We ran r2SCAN meta-GGA on MgZrZn (P4/nmm) and found that its lowest zone-centre optic mode frequency (negative when imaginary) is 77.25 cm^-1.
When HfNb2Pt (P42/mmc) is calculated with PBEsol+DMFT, the maximum PM-phase persistent d-shell moment is 0.118 μ_B, the max. instantaneous d moment is 1.739 μ_B and the quasiparticle mass enhancement factor m*/mb is 1.085.
We ran r2SCAN meta-GGA on Ca8AgPd3 (P422) and found that its heat of formation is -0.43 eV per atom.
When Hf2Nb2N3 (Imm2) is calculated with MACE-MPA-0 (machine-learned potential) (remark: without LO-TO splitting), the highest phonon wavenumber at q = 0 (without LO–TO splitting) is 529 cm^-1.